First-principles data

TaMo2 [Cmcm] was studied in SCAN (remark: doubtful: it includes the strain energy of another functional's geometry), where its heat of formation equals -0.13 eV atom⁻¹.